Computed values

baddeleyite (ZrO2), interstitial Zr, charge +1, spin 1/2, about C1 symmetry, nucleus: Zr with 7 O at 2.13 to 2.44 Å and 2 Zr at 2.57 to 2.76 Å, part of the defect and with the most spin by hybrid DFT (HSE06) (remark: hardly checked against measurements for such a metal; the orbital term is left out, and may be large; the isotropic part lacks core polarization) -> ⁹¹Zr anisotropic hyperfine coupling constant b (A∥ = a + 2b) -18.4 MHz